crystal & space group & functional & D$_{calc}$ [g/cm³] & formation energy with respect to competing phases [meV/atom] & cohesive energy [eV per atom] & electronic density of states at the Fermi level N(E$_F$) [per eV per atom] \\
\hline
Sc5Ga3 & C2/m & r2SCAN meta-GGA & 4.32 & 9 & 4.17 & 0.84 \\